First-principles data

## cubic BaTiO3 (Pm-3m), +5.4% shear strain between [110] and [001]
PW91 results
CBM effective mass: 0.56 m0
experiment: BaTiO3 (P4mm): electron mass 6.5 m_e (n-type)

## ScPb2TaO6 (Amm2)
TPSS results
CBM effective mass: 0.78 m0

## α-NaAlO2 (R-3m), +1% uniaxial strain along [1-100]
PBE+D3 results
CBM effective mass: 0.39 m0

## In2ScGa2AlN6 (Cm)
PBEsol results
CBM effective mass: 0.20 m0